Calculated properties

compound  method  shortest Re-Re distance [Å]
the (11-25)[1-100] symmetric tilt grain boundary in hcp Re  r²SCAN  2.49